| Compound | Space group | Theory | Shear modulus of elasticity [GPa] | Young's modulus [GPa] |
|---|---|---|---|---|
| EuTaW₄B₄ | P4/m, #83 | DFT (r2SCAN) | 142 | 356 |
| SmRh | Pm-3m | DFT (PBE) | 27.9 | 77 |
| CeP | Fm3̄m, #225 | DFT (PBE) | 50 | 122 |
| Sc₃Zr₆In | P2₁/m, #11 | DFT (r2SCAN) | 42 | 109 |